DFT (LDA) gives MnGeCl4 (C2/m) an atomic volume of 22.1 A^3/atom.
DFT (r2SCAN) predicts that Cr2B3 (Cmcm) (+1% uniaxial strain along [010]) has a maximum distance from B to its first-shell neighbors of 1.766 Å and an average strain perpendicular to the loading direction of -0.221 %.